Computed values

When an O atom (bonded to 1 In, 2 Ga and 1 Zn; 2.75 Å from the defect) at interstitial H (charge +1; as a hydroxyl; nearest metals Ga at 2.5 Å, Ga at 2.6 Å, In at 2.6 Å, In at 2.7 Å and In at 2.7 Å) in non-crystalline InGaZnO$_4$ formed by cooling at 3 kelvin per picosecond is calculated with LAK on r2SCAN geometries (remark: such values missed their lab check; a learned potential made the glass), the C_Q(¹⁷O) is 2.37 MHz.